Simulation summary

Task: estimate the r²SCAN+rVV10 result for a Cd_Al center in ScCr2AlS6 [#146] (on 1 of 4 sublattice sites).
Answer: total spin magnetic moment of the cell 23 μ_B and maximum spin magnetic moment on a single atom 2.865 μ_B

Q: What does HSEsol give for Be substituting for Co in CoPt3 [Pm-3m] (1 in 8) (remark: doubtful)?
A: The total spin magnetic moment of the cell is 21.3 μ_B.

Task: estimate the MS1 result for a neutral Vac_P center (site 4 of 4) in In2GaBP4 [#6] (32-atom supercell) (remark: doubtful: the moment doesn't fit the electron count, so bands are partly filled on this k-mesh).
Answer: total spin magnetic moment of the cell 0.666 μ_B and maximum spin magnetic moment on a single atom 0.078 μ_B

Q: What does optPBE-vdW give for Bi substituting for Ni in NiWO4 [P2/c] (1 in 4) (remark: not the ground state)?
A: The total spin magnetic moment of the cell is 5 μ_B and the maximum spin magnetic moment on a single atom is 1.441 μ_B.

Task: estimate the r2SCAN meta-GGA result for a Ga_N center in pyrite-type SiN2 (on 1 of 32 sublattice sites).
Answer: total spin magnetic moment of the cell 2 μ_B

Task: estimate the MS-B86bl result for a F_O center (site 1 of 2) in LaFeAl2O6 [#146] (16.7% F substitution) (remark: not the ground state).
Answer: total spin magnetic moment of the cell 4 μ_B and maximum spin magnetic moment on a single atom 3.583 μ_B

Q: What does DFT-LDA give for a N_O center (site 8 of 8) in MgSn3Zn4O8 [#6] (on 1 of 16 sublattice sites)?
A: The total spin magnetic moment of the cell is 1 μ_B and the maximum spin magnetic moment on a single atom is 0.492 μ_B.

Task: estimate the DFT (PBEsol) result for a Br_S center (site 1 of 3) in BaCaGeS4 [#11] (on 1 of 16 sublattice sites).
Answer: total spin magnetic moment of the cell 1 μ_B and maximum spin magnetic moment on a single atom 0.192 μ_B

Q: What does DFT (PBEsol) give for a Fe_Cr center in CrMnO4 [#63] (on 1 of 6 sublattice sites) (remark: not the ground state; doubtful: the moment doesn't fit the electron count, so bands are partly filled on this k-mesh)?
A: The total spin magnetic moment of the cell is 31.48 μ_B and the maximum spin magnetic moment on a single atom is 3.397 μ_B.

Task: estimate the mBEEF result for a neutral Se vacancy (next to 3 Mo) in W3MoSe4Te4 [P-6m2] (48-atom cell) (remark: doubtful).
Answer: total spin magnetic moment of the cell 0.125 μ_B and maximum spin magnetic moment on a single atom 0.052 μ_B

Q: What does DFT (PBEsol) give for a neutral C interstitial in CoPtPdNi [I-4m2] (32-atom cell) (remark: doubtful)?
A: The total spin magnetic moment of the cell is 23.3 μ_B.

Q: What does PBEsol+SOC give for a neutral Cd vacancy (site 2 of 2) in Mg3Cd2HgS6 [Cm] (36-atom cell) (remark: doubtful: the moment doesn't fit the electron count, so bands are partly filled on this k-mesh)?
A: The total spin magnetic moment of the cell is 1.849 μ_B, the maximum spin magnetic moment on a single atom is 0.208 μ_B and the magnitude of the largest atomic orbital magnetic moment is 0.006 μ_B.

Q: What does DFT (PBEsol) give for Re substituting for Sn in SnS2 [I41/amd] (1 in 8) (remark: doubtful: the moment doesn't fit the electron count, so bands are partly filled on this k-mesh)?
A: The total spin magnetic moment of the cell is 2.333 μ_B and the maximum spin magnetic moment on a single atom is 1.193 μ_B.

Task: estimate the DFT (PBEsol) result for a neutral Vac_Br center (site 1 of 2) in Cs2NbSBr5 [#107] (36-atom supercell).
Answer: total spin magnetic moment of the cell 1 μ_B and maximum spin magnetic moment on a single atom 0.260 μ_B

Q: What does DFT (PBEsol) give for an Ag_Sr center in BaSrTiS4 [#11] (on 1 of 4 sublattice sites)?
A: The total spin magnetic moment of the cell is 0.998 μ_B and the maximum spin magnetic moment on a single atom is 0.182 μ_B.

Task: estimate the MVS result for Cd substituting for Ga (site 2 of 4) in Ga4Se3S [P-6m2] (12.5% Cd) (remark: doubtful).
Answer: total spin magnetic moment of the cell 0.247 μ_B and maximum spin magnetic moment on a single atom 0.058 μ_B

Q: What does DFT-LDA give for a Cd_In center in H2InAsO5 [#2] (on 1 of 4 sublattice sites)?
A: The total spin magnetic moment of the cell is 1 μ_B and the maximum spin magnetic moment on a single atom is 0.478 μ_B.

Q: What does r²SCAN+D3(BJ)-ATM give for a P_O center (3-fold site) in orthorhombic-II HfO2 (on 1 of 16 sublattice sites)?
A: The total spin magnetic moment of the cell is 1 μ_B and the maximum spin magnetic moment on a single atom is 0.432 μ_B.

Task: estimate the r²SCAN+rVV10 result for a Re_Ta center (3-fold site) in hexagonal perovskite Ba5Ta4O15 (on 1 of 4 sublattice sites).
Answer: total spin magnetic moment of the cell 2 μ_B

Q: What does SCAN give for a H_O center (4-fold site) in fergusonite YNbO4 (on 1 of 16 sublattice sites)?
A: The total spin magnetic moment of the cell is 1 μ_B and the maximum spin magnetic moment on a single atom is 0.708 μ_B.

Task: estimate the PBE0-1/3 result for a neutral Vac_Sb center in Ga6PAs3Sb2 [#21] (24-atom supercell) (remark: doubtful).
Answer: total spin magnetic moment of the cell 0.500 μ_B and maximum spin magnetic moment on a single atom 0.092 μ_B

Task: estimate the TASK result for a neutral H interstitial in CrAsSe [P213] (24-atom cell).
Answer: total spin magnetic moment of the cell 23.01 μ_B and maximum spin magnetic moment on a single atom 3.432 μ_B

Q: What does r²SCAN+D3(BJ) give for a Si_N center (next to 4 In and 2 Sc) in YSc2In3N6 [#47] (on 1 of 24 sublattice sites)?
A: The total spin magnetic moment of the cell is 1 μ_B and the maximum spin magnetic moment on a single atom is 0.265 μ_B.

Q: What does DFT (PBEsol) give for Mo substituting for Ti (next to 12 Co, 2 Ta and 2 Ti) in Ti3TaCo8 [P-4m2] (1 in 6) (remark: doubtful)?
A: The total spin magnetic moment of the cell is 5.072 μ_B.

Task: estimate the mTASK result for Ag substituting for Ta in KTaO3 [Pm-3m] (25% Ag) (remark: doubtful: the moment doesn't fit the electron count, so bands are partly filled on this k-mesh).
Answer: total spin magnetic moment of the cell 0.907 μ_B and maximum spin magnetic moment on a single atom 0.107 μ_B

Task: estimate the PBEsol+D3 result for a neutral Pb vacancy in LiNbO3-type ZnPbO3 [R3c] (40-atom cell).
Answer: total spin magnetic moment of the cell 3.999 μ_B and maximum spin magnetic moment on a single atom 0.649 μ_B

Task: estimate the MS-B86bl result for Cl substituting for Se in UOSe [P4/nmm] (25% Cl).
Answer: total spin magnetic moment of the cell 8.993 μ_B and maximum spin magnetic moment on a single atom 2.252 μ_B

Q: What does DFT (PBEsol) give for a Re_Al center in MnAl [#221] (on 1 of 16 sublattice sites) (remark: doubtful)?
A: The total spin magnetic moment of the cell is 25.52 μ_B.

Q: What does rVV10 give for a neutral Vac_Ni center (site 3 of 3) in CrRh2Ni5 [#55] (32-atom supercell) (remark: doubtful: the cells may be in different spin or electronic states, so their differences needn't come from the stated change)?
A: The total spin magnetic moment of the cell is 1.07 μ_B.

Q: What does r2SCAN meta-GGA give for S substituting for Cl in FrCdCl3 [P63/mmc] (1 in 18)?
A: The total spin magnetic moment of the cell is 0.999 μ_B and the maximum spin magnetic moment on a single atom is 0.536 μ_B.

Q: What does LAK give for a neutral Ti_Pd center in TiPdPb [#216] (24-atom supercell) (remark: doubtful: the moment doesn't fit the electron count, so bands are partly filled on this k-mesh)?
A: The total spin magnetic moment of the cell is 4.223 μ_B and the maximum spin magnetic moment on a single atom is 1.287 μ_B.

Task: estimate the r2SCAN meta-GGA result for a W_Cr center (site 3 of 3) in Ba5Cr5O14 [#164] (on 1 of 5 sublattice sites) (remark: not the ground state).
Answer: total spin magnetic moment of the cell 10 μ_B and maximum spin magnetic moment on a single atom 2.532 μ_B